Simulation summary

compound, space group, system, theory, remark, top zone-centre optical mode [cm-1]
BaMnGa2Ge, "P4/mmm, tetragonal", -1.2% equibiaxial strain in (100), r²SCAN, without LO-TO splitting, 353
MgY3C, "Pm-3m, cubic", "ε = +3% along [110], all other strain components zero", GGA-PBEsol, without LO-TO splitting, 277
B2 TiCo, -, +2% equibiaxial strain in (110), PET-OMat-S (machine-learned potential), without LO-TO splitting, 219
YCuS2, "P2/m, monoclinic", -, GGA-PBEsol, without LO-TO splitting, 337
Li3Tl, "Fm-3m, cubic", -0.5% equibiaxial strain in (111), PET-OMAD-S (machine-learned potential), without LO-TO splitting, 349
HfSH2, R3m, -, HSE, without LO-TO splitting, 1480
Mg2Cd2HgTe5, "Imm2, orthorhombic", +1.6% equibiaxial strain in (100), GGA-PBEsol, without LO-TO splitting, 243
CdZn2Se3, "P3m1, trigonal", at 1.5 GPa, HSE, without LO-TO splitting, 234
PtSi, Pm-3m, -, LDA, without LO-TO splitting, 110
LuPb, "Cmcm, orthorhombic", -, HSE, without LO-TO splitting, 126
MgRhCu2, "I4/mmm, tetragonal", -, GGA-PBEsol, without LO-TO splitting, 303
HfIn3N4, "Pm-3m, cubic", +1.6% equibiaxial strain in (110), HSE, without LO-TO splitting, 498